Simulation summary

r2SCAN gives A15 Fe ((001)-plane biaxial strain: +2.4%) a density of electronic states g(E) within roughly 0.2 eV on either side of the Fermi level of 0.778 states/eV per atom, a spin polarisation of the electronic states near the Fermi level of -68.96 %, a maximum atom-resolved spin moment of 2.877 μ_B, a strain energy per atom of 15.78 meV atom⁻¹ and a mean biaxial stress (tension positive) of 8.252 GPa. In the lab, unstrained Fe (fcc, Fm-3m) shows an ordered moment of 0.7 μB (for Fe, metastable fcc phase).
r2SCAN gives Sc4SiSe3 (I4/mmm) (+1% uniaxial strain along [100]) (remark: without LO-TO splitting) a highest phonon wavenumber at q = 0 (without LO–TO splitting) of 368 cm^-1.
PBEsol gives tetragonal AlB4N5 (I-4m2) (-1% [110] uniaxial strain) a strain energy per atom of 1.111 meV atom⁻¹ and a uniaxial tensile stress (negative in compression) of -5.044 GPa.
PET-OMat-S (machine-learned potential) predicts that monoclinic BaHg4In4Sr3 (Pm) (in the BaSr3Zn4In4 lattice) (remark: without LO-TO splitting) has a highest phonon wavenumber at q = 0 (without LO–TO splitting) of 148 cm^-1.
PBEsol predicts that HfAu3S4 (P-43m) (remark: without LO-TO splitting) has a highest phonon wavenumber at q = 0 (without LO–TO splitting) of 338 cm^-1.
vdW-DF-cx gives trigonal C4MoNb7 (P3m1) a density of electronic states g(E) within roughly 0.4 eV on either side of the Fermi level of 0.494 states/eV per atom.
optPBE-vdW gives monoclinic At4BeZn (C2) a V/N of 42 Å^3/atom.
r2SCAN+rVV10 predicts that WZnAl2 (I-4m2) has a V/N of 14 Å^3/atom.
BEEF-vdW gives antiperovskite Co3NPd a formation enthalpy of 0.0 eV/atom.
SCAN gives Sc3SnTe2 (Immm) (remark: doubtful: it includes the strain energy of another functional's geometry) a formation enthalpy of -1.1 eV/atom.
HSE06 predicts that InGa4Sb5 (Imm2) has a m_e* of 0.03 m_0.
PBEsol gives monoclinic K2O4PbZn (P2/m) a m_e* of 0.34 m_0.
r2SCAN predicts that tetragonal GeMo5Si4 (P4/mmm) has a crystal density of 7.806 g/cm3, a nearest-neighbor distance averaged over all atoms of 2.628 Å, an a-axis lattice constant of 3.057 Å, a c lattice constant of 15.14 Å and a d_avg (Mo site to first-shell neighbours) of 2.738 Å.
PBEsol gives orthorhombic AgPtZn2 (Pmmm) a density of electronic states g(E) within roughly 0.2 eV on either side of the Fermi level of 0.307 states/eV per atom, a mean Fermi velocity ⟨v_F⟩ of 9.307 10⁵ m/s, a shear modulus (VRH average) of 43.91 GPa, a VRH Young's modulus of 119.9 GPa, a direction-averaged Drude plasma frequency of 7.541 eV and a ⟨ρλ⟩ (orientational average) of 9.436 10⁻¹⁶ Ω m².
r2SCAN+SOC predicts that SrPdAs (P63/mmc) has a V/N of 24 Å^3/atom.
HSE06 predicts that monoclinic CGe7 (Pm) has a min. optical phonon freq. at Γ (imag. as negative) of 55.87 cm^-1.